First-principles data

Compound & Symmetry & Case & Theory & Remark & Result \\
\hline
W3Mo2Ru & P4/mmm & - & r²SCAN & - & average volume per atom 15.5 Å^3/atom \\
Pb$_{3}$Se$_{2}$Te & Imm2, no. 44 & on the lattice of Hg3Se2Te & r²SCAN & - & calculated direct gap E$_{g}$,dir 1.008 eV \\
In$_{4}$NPAs$_{2}$ & R3m, no. 160 & +2% uniaxial strain along [1-100], other dimensions held & SevenNet-0 (machine-learned potential) & - & strain-induced change in total energy 2.589 meV atom⁻¹; σ (uniaxial, tension positive) 1.621 GPa \\
Ca2HfZrSbP3 & Pm & - & r²SCAN & - & cell parameter a 6.830 Å; unit-cell parameter b 3.917 Å; lattice constant c 7.184 Å; calculated density 5.141 g/cm^3; average nearest-neighbor distance 2.733 Å; lattice angle β of the conventional cell 108.4 degrees \\
CsAg$_{2}$RhF$_{6}$ & R$\bar{3}$, no. 148 & +1.6% uniaxial strain along [11-20], other dimensions held & GGA-PBEsol & - & strain-induced change in total energy 0.930 meV atom⁻¹; σ (uniaxial, tension positive) 1.055 GPa \\
Cd$_{2}$SSe & I$\bar{4}$2d, no. 122 & - & HSE & doubtful: it includes the strain energy of another functional's geometry & energy relative to the P$\bar{4}$m2 phase -2.46 meV atom⁻¹ \\
HgCd$_{3}$S$_{3}$Se & R3m, no. 160 & - & B3LYP & - & C33 86.40 GPa; C44 15.88 GPa; Poisson's ratio (Voigt–Reuss–Hill average) 0.338; longitudinal wave velocity of the polycrystalline aggregate 3.747 km/s; polycrystalline transverse sound velocity 1.855 km/s; Debye temperature from elastic wave velocities 204.8 K \\
K$_{2}$SCl$_{6}$ & C2/m, no. 12 & - & HISS & - & calculated direct gap E$_{g}$,dir 3.406 eV \\
SrCaTe2 & R-3m & - & mBEEF & - & calculated bandgap energy 2.40 eV \\
In$_{2}$Al$_{5}$P$_{4}$As$_{3}$ & R3m, no. 160 & - & GAM & doubtful & electron band mass 0.40 m₀ \\
CGe$_{2}$Si$_{5}$ & P3m1, no. 156 & - & GFN1-xTB (tight binding) & - & average volume per atom 20.2 Å^3/atom \\
Hg$_{2}$Cd$_{2}$Se$_{3}$Te & Pm, no. 6 & -0.75% biaxial strain in the (100) plane & r²SCAN & - & strain-induced change in total energy 0.846 meV atom⁻¹; average in-plane stress (tensile positive) -0.589 GPa \\